DFT results

When the Fe-Zn-Cd compound Fe9Zn2Cd in Cmmm, #65 is calculated with TM (remark: doubtful: it includes the strain energy of another functional's geometry), the formation energy referenced to the P4/mmm phases of Fe3Zn and Fe3Cd is 55.36 meV/atom.